Calculated properties

Zr at the Σ13 symmetric tilt grain boundary of bcc Mo with boundary plane (431) and tilt axis [1̄11] (Γ = 1/1.01 atoms/nm²) was studied in r2SCAN (remark: only its sign was checked against measurements), where its change in ideal work of separation per segregant atom, Rice-Wang thermodynamic model, segregant remaining at its as-fractured site (negative if embrittling) equals -0.08 eV and its solute-induced change in work of separation, without solute migration to a more stable surface site equals -0.01 J/m^2.